Computed values

RPBE gives a Si dangling bond (backed by three Si, a centre of the Pb family) near the interface of SiO2 on Si(001) (model 2) (1.2 Å into the Si from interface 2, total charge 0, reaction: Si-H + NH3 → Si-NH2 + H2) (remark: one path at one site in one model; the bonds that change differ from those named; not checked against measurements) an energy of the initial state relative to the neutral passivated site alone and NH3 in the gas of 0.74 eV and an energy of the transition state relative to the neutral passivated site alone and NH3 in the gas of 2.57 eV.